Simulation summary

crystal  space group  system  functional  remark  result
Pt8Ni  I4/mmm  (100) face, film thickness 4.1 Å  PBEsol  -  calculated band gap 0.00 eV
B3PAsSb  Cm  (010) surface, 8.5 Å film  HISS+SOC  -  calculated smallest direct gap 1.787 eV
IrNi3Se8  -  neutral Ni vacancy (V_Ni) in a sheet, 36-atom host supercell  r2SCAN  -  height between the outermost atoms 3.037 Å; mean outward shift of the defect site's first shell of neighbours -0.150 Å; largest shift of a host atom 0.888 Å
Mg4LaZn8  C2/m  neutral Zn vacancy (V_Zn) (site 2 of 4), 26-atom host supercell  r2SCAN+SOC  -  density of states within about 0.4 eV of the Fermi level 0.322 states/eV per atom
NaTl3Cu4Te2O12  C2/m  Tl-site Pb (Pb_Tl) (site 2 of 2), site fraction 1/6  HSE06  not the ground state  calculated widest gap near the Fermi level 2.522 eV; calculated gap between filled and empty levels 0.000 eV; net spin moment of the cell 7 μB; largest spin moment on one atom 0.699 μB
Sr3Cu2Ga7  C2/m  (100) face, film thickness 13.7 Å  r2SCAN+rVV10  -  work function 3.15 eV
Sc3Cu2Zn  P4/mmm  -  r2SCAN  -  lattice constant a 3.256 Å; lattice constant c 9.928 Å
La2Pd3Zn6  P-62m  (10-10) face, film thickness 13.2 Å  HSE06  doubtful: it includes the strain energy of another functional's geometry  surface energy 1.05 J/m²
ZnIn2Se4  I4_1/amd  Zn-site Ag (Ag_Zn), site fraction 1/4  PET-OMat-S (machine-learned potential)  -  substitution energy 1.13 eV
Au3Te6Br2Cl  P1  -  r2SCAN+D3(BJ)  -  transverse speed of sound in a polycrystal 1.223 km/s; elastic Debye temperature 133.0 K
MgPd4Sn2  R-3m  (0001) face, film thickness 21.7 Å  r2SCAN+SOC  -  surface energy 0.71 J/m²
Ta4Mo3  R-3m  neutral antisite Mo on the Ta sublattice (Mo_Ta) (site 1 of 2), supercell of 28 atoms, under molybdenum-rich conditions  rMS-RPBEl  doubtful: it includes the strain energy of another functional's geometry  defect formation energy -0.46 eV
CaMg5AlGa  C2/c  -  PET-OMat-S (machine-learned potential)  -  elastic Debye temperature 344.0 K
CaTiO3  R-3  -  PBEsol+DMFT  -  largest lasting moment of a d shell in the paramagnet 0.000 μB; largest instantaneous moment of a d shell 1.165 μB
La2PtAuGe4  P-1  -  mBEEF  doubtful: it includes the strain energy of another functional's geometry  energy of formation -0.92 eV per atom
TiPt3Te8  P-3m1  -  r2SCAN+rVV10  -  density of states within about 0.4 eV of the Fermi level 0.474 states/eV per atom
HfTiSi  Pnma  (010) surface, 7.3 Å film  PBEsol  -  surface energy 2.37 J/m²
Cs2MnI6  Fm-3m  -  MS0  -  largest spin moment on one atom 3.333 μB
Co2ZrGe2  Fmmm  -  SCAN  -  density of states within about 0.4 eV of the Fermi level 0.567 states/eV per atom
Ag2Cu3Al2  R3m  neutral antisite Ag on the Al sublattice (Ag_Al) (next to 6 Al and 6 Cu), 28-atom simulation cell, with respect to the elemental phases  r2SCAN  -  defect formation energy 0.40 eV
In2GaAlS6  C2/c  (010) face, film thickness 7.8 Å  HSE03  -  electron affinity 4.73 eV
In6GaTe4Se3  Cm  neutral In vacancy (V_In) (site 5 of 6), 42-atom simulation cell, with respect to the elemental phases  HSE06  doubtful: it includes the strain energy of another functional's geometry  defect formation energy 0.20 eV
Ca2Sn2AsP  P4mm  (110) face, film thickness 8.9 Å  WC  -  density of states within about 0.2 eV of the Fermi level 0.194 states/eV per atom
HfZr3S6Se2  P1  neutral Li in an interstitial position (Li_i), 24-atom simulation cell, with respect to the elemental phases  optB88-vdW  doubtful: it includes the strain energy of another functional's geometry  defect formation energy -1.89 eV